{"compound": "tetragonal CuIn₂AsS₂", "space_group": "I4̄m2", "system": "(100) facet, 8.1 Å thick film", "method": "r2SCAN", "electron affinity [eV]": 4.50}
{"compound": "SrNiF4", "space_group": "Cmc21", "system": "(010) surface, 7.2 Å film", "method": "HISS", "remark": "not the ground state", "electron affinity [eV]": 1.60}
{"compound": "NiAs-type magnesium selenide", "space_group": "P6₃/mmc", "system": "(112̄0) facet, 11.5 Å thick film", "method": "r2SCAN", "electron affinity [eV]": 3.29}
{"compound": "In₈Te₂Se₃S₃", "system": "N on the Se site (N_Se) (site 3 of 3) in a sheet, 1 out of 6", "method": "PBEsol", "remark": "doubtful", "electron affinity [eV]": 5.23}
{"compound": "Au₂BrI", "system": "Cl on the I site (Cl_I) in a sheet, 1 out of 9", "method": "HSE06", "remark": "doubtful", "electron affinity [eV]": 2.56}
{"compound": "rhombohedral Sr₂SeBr₂", "space_group": "R3̄m", "system": "nanosheet, N = 3 layers", "method": "HSE12", "electron affinity [eV]": 2.83}
{"compound": "hexagonal Sr₂Au₂PAs", "space_group": "P6̄m2", "system": "(112̄0) facet, 11.0 Å thick film", "method": "r2SCAN", "electron affinity [eV]": 3.61}
{"compound": "rhombohedral InGaF₆", "space_group": "R3̄", "system": "(112̄0) facet, 5.2 Å thick film", "method": "r2SCAN", "electron affinity [eV]": 5.56}
{"compound": "monoclinic RbNaMgO₂", "space_group": "C2/c", "system": "(001) facet, 9.3 Å thick film", "method": "HSE06", "electron affinity [eV]": 1.35}
{"compound": "tetragonal CsLiI₂", "space_group": "P4/nmm", "system": "(100) facet, 11.0 Å thick film", "method": "HSE06", "electron affinity [eV]": 1.63}
{"compound": "Sr2Sc2O5", "space_group": "C2/m", "system": "(010) surface, 4.1 Å film", "method": "BLYP", "electron affinity [eV]": 0.48}
{"compound": "Hg2SeTe", "space_group": "Pmn21", "system": "(100) surface, 6.7 Å film", "method": "HSE06", "electron affinity [eV]": 4.16}
{"compound": "trigonal tricalcium dinitride", "space_group": "P3̄m1", "system": "(112̄0) facet, 9.6 Å thick film", "method": "PBEsol", "electron affinity [eV]": 2.22}
{"compound": "alpha-dimagnesium tricarbide", "system": "(100) facet, 13.2 Å thick film", "method": "r2SCAN", "electron affinity [eV]": 3.39}
{"compound": "alpha-digallium tetrabromide", "system": "(001) facet, 15.0 Å thick film", "method": "SOGGA", "electron affinity [eV]": 3.52}
{"compound": "InGa3N2As2", "space_group": "R3m", "system": "(11-20) surface, 5.4 Å film", "method": "HSE12s+SOC", "electron affinity [eV]": 4.30}
{"compound": "CaPb2Br6", "system": "neutral Pb vacancy in a sheet, 27-atom cell", "method": "WC", "electron affinity [eV]": 6.35}
{"compound": "orthorhombic Y₂S₂Se", "space_group": "Immm", "system": "(100) facet, 12.0 Å thick film", "method": "LDA", "electron affinity [eV]": 3.58}
{"compound": "Ba₃IrO₆", "system": "(010)-cut slab, slab thickness of about 12 Å, surface indexed in the ordered cell", "method": "r2SCAN", "remark": "not the ground state", "electron affinity [eV]": 3.42}
{"compound": "trigonal chromium thiochloride", "space_group": "P3m1", "system": "nanosheet, N = 2 layers", "method": "HLE17", "remark": "doubtful", "electron affinity [eV]": 6.72}
{"compound": "KAuCl2", "space_group": "C2/m", "system": "(100) surface, 12.2 Å film", "method": "WC", "electron affinity [eV]": 2.72}
{"compound": "PtPd₂Te₃Se₃", "system": "nanosheet", "method": "PBEsol", "remark": "doubtful", "electron affinity [eV]": 4.11}
{"compound": "K2CaBr4", "space_group": "C2/m", "system": "(100) surface, 6.1 Å film", "method": "N12-SX", "electron affinity [eV]": 1.45}
{"compound": "monoclinic silver gallium ditelluride", "space_group": "P2₁/c", "system": "(010) facet, 4.1 Å thick film", "method": "HISS", "electron affinity [eV]": 3.25}